First-principles data

Task: estimate the HISS result for a Si dangling bond (backed by three Si) with added NH2 near the interface of nitrided SiO2 on Si(001) (1.4 Å into the Si from interface 1) (remark: one site in one model; shallow levels aren't counted; a lower structure may be missing; its depth differs with its charge).
Answer: stable charge q for EV ≤ EF ≤ EC of Si 0.00 e